Simulation summary

| Compound | Symmetry | Case | Functional | Remark | Shortest Mo–Mo distance [Å] | Minimum Mo–Si nearest-neighbor distance [Å] | Shortest Si–Si distance [Å] |
|---|---|---|---|---|---|---|---|
| MoSi2 | No. 139 | randomly distributed Mo_Si substitutional defects, 12.2 per 100 lattice sites, or 18% of the Si sites | PBEsol | a cell changed shape, which a film might not allow | 2.39 | 2.43 | 2.49 |